First-principles data

formula & system & theory & remark & result \\
\hline
Ce-doped antipolar orthorhombic Pbca HfO$_{2}$ with 6.25% of the cation sites occupied by Ce & clamped to the polar phase's (001) plane at +2% biaxial strain, in its own lowest orientation, one quasi-random Hf30Ce2O64 cell & HSE06 on r2SCAN+rVV10 geometries & not checked against measurements & theoretical E$_{g}$ (counting any defect levels) 4.0 eV \\
tetragonal (P42/nmc) Hf$_{0.5}$Zr$_{0.5}$O$_{2}$ co-doped with Y on 6.25% and Ce on 3.12% of the cation sites, with compensating vacancies on 1.56% of the O sites & stress-free, one quasi-random Zr15Hf14Y2CeO63 cell & HSE06 & not checked against measurements & theoretical E$_{g}$ (counting any defect levels) 4.1 eV \\
non-polar orthorhombic (Pbcn) HfO2 with Ti on 6.25% of the cation sites & clamped to the polar phase's (111) plane at +1% biaxial strain, in its own lowest orientation, one quasi-random Hf30Ti2O64 cell & PBEsol & not checked against measurements & theoretical E$_{g}$ (counting any defect levels) 3.5 eV \\
Al$_{0.75}$Sc$_{0.25}$N (wurtzite), Si content 12.5% of cation sites, compensating cation vacancies 4.17% of cation sites & stress-free, one quasi-random Al28Sc12Si6N48 cell, lowest unconstrained path found for polarization reversal in 48 formula units & HSE06 on r2SCAN+rVV10 geometries & - & theoretical E$_{g}$ (at the transition state) 3.8 eV \\
three-layer MoS$_{2}$/WS$_{2}$/MoS$_{2}$ van der Waals heterostructure in the AbA CaC AcA configuration (listed from the bottom up) & sites lettered from the bottom, anions in capitals, strained to a common lattice & HSE06 on r2SCAN+rVV10 geometries & not checked against measurements & theoretical E$_{g}$ 1.5 eV \\
wurtzite Al$_{0.67}$Sc$_{0.33}$N alloyed with Y at 4.17% of the cation sites & stress-free, one quasi-random Al30Sc16Y2N48 cell, lowest unconstrained path found for polarization reversal in 48 formula units & HSE06 on r2SCAN+rVV10 geometries & - & theoretical E$_{g}$ (at the transition state) 3.6 eV \\
lanthanum and cerium co-doped monoclinic HfO$_{2}$ (P21/c) on 6.25% and 3.12% of cation sites respectively, with 1.56% of O sites vacant for charge compensation & stress-free, one quasi-random Hf29La2CeO63 cell & PBEsol & not checked against measurements & theoretical E$_{g}$ (counting any defect levels) 1.8 eV \\
anatase cell of 8 TiO$_{2}$ units with lanthanum replacing 2 of the titanium atoms and 2 H in the interstices & lowest arrangement found, stress-free, space group P-1 & LDA & not checked against measurements; the anatase cell is partly reconstructed & theoretical E$_{g}$ 2.5 eV \\
monoclinic (P21/c) HfO2 with Sn on 3.12% of the cation sites and uncompensated vacancies on 3.12% of the O sites & stress-free, one quasi-random Hf31SnO62 cell & r2SCAN+rVV10 & not checked against measurements & theoretical E$_{g}$ (counting any defect levels) 2.1 eV \\
wurtzite GaN alloyed with B at 25% of the cation sites & stress-free, one quasi-random Ga36B12N48 cell & HSE06 on r2SCAN+rVV10 geometries & this method missed its lab check & theoretical E$_{g}$ (counting any defect levels) 3.9 eV \\
wurtzite Ga0.75Sc0.25N with La on 8.33% of the cation sites & stress-free, one quasi-random Ga32Sc12La4N48 cell & LDA & the same calculation in HSE06 missed its lab check & theoretical E$_{g}$ (counting any defect levels) 1.9 eV \\
wurtzite AlN alloyed with Nd at 16.7% of the cation sites & stress-free, one quasi-random Al40Nd8N48 cell, lowest unconstrained path found for polarization reversal in 48 formula units & HSE06 on r2SCAN+rVV10 geometries & the saddle is unconfirmed; 4f levels left out & theoretical E$_{g}$ (at the transition state) 3.7 eV \\